DFT results

At the HSE06 level, Mn incorporated on the Ga sublattice in hexagonal GaN (charge +1, spin 3/2, about Cs symmetry, nucleus: Ga with 4 N at 1.93 to 1.95 Å, 3.23 Å from the atom with the most spin, mean of 2 alike) shows a ⁶⁹Ga quadrupolar coupling constant C_Q of 7.25 MHz, an asymmetry parameter η of 0.68, a local spin population from Voronoi analysis of 0.013 electrons, a spin-up minus spin-down s occupation in the atom's PAW sphere of 0.004 electrons, an atomic p spin population ρ_p (PAW sphere) of 0.007 electrons and a N_d↑ − N_d↓ in the atom's PAW sphere of 0.003 electrons.
At the PBEsol on HSE06 geometries level, a pair made of Mg incorporated on the Ga sublattice and Mg incorporated on the Ga sublattice in beta-Ga₂O₃ (C2/m) (charge +1, spin 3/2, on the Ga site with 6 O at a mean 2.00 Å and the Ga site with 6 O at a mean 2.00 Å, about C1 symmetry, nucleus: Ga with 4 O at 1.80 to 1.91 Å, 1.91 Å from the atom with the most spin) shows a ⁶⁹Ga quadrupolar coupling constant C_Q of 22.6 MHz and a local spin population from Voronoi analysis of -0.003 electrons.